Simulation summary

GFN1-xTB (tight binding) run on Pb7STe6 (C2/m), +0.5% biaxial strain in the (001) plane finished: energy relative to the unstrained cell = 0.560 meV/atom, mean in-plane stress, positive in tension = 0.620 GPa